Computed values

Ga$_3$Zr$_2$ in Fdd2 by r2SCAN -> formation energy per atom -0.69 eV atom⁻¹
TlMg$_5$ in Cm by r2SCAN -> formation energy per atom 0.00 eV atom⁻¹
ZrMgCu$_2$O$_4$ in P2/m by r²SCANh -> formation energy per atom -2.31 eV atom⁻¹
TiNiSi-type SnPtLa by r²SCAN+rVV10 -> formation energy per atom -1.15 eV atom⁻¹
MnBeF$_4$ in I$\bar{4}$ by PBE -> formation energy per atom -2.73 eV atom⁻¹
FeTiSi in P$\bar{6}$2m by r2SCAN -> formation energy per atom -0.65 eV atom⁻¹
NbNi$_2$LiO$_6$ in R3 by r2SCAN -> formation energy per atom -1.84 eV atom⁻¹
PtCeSi$_2$ in Cmcm by r2SCAN -> formation energy per atom -1.07 eV atom⁻¹